{"compound": "shorted MIM capacitor with a wurtzite AlN(0001) dielectric and Pd(110) electrodes", "system": "8 cation planes thick, fcc Pd strained to fit the film, abrupt single-domain model, at the interface that the polarization points toward", "method": "r2SCAN+rVV10", "remark": "not checked against measurements", "number of contacts from film Al to electrode Pd, normalized by interface area [per nm²]": 24.0, "minimum d(Al–Pd) across the interface (film Al, electrode Pd) [Å]": 2.49, "average Al(film)–Pd(electrode) bond length [Å]": 2.63}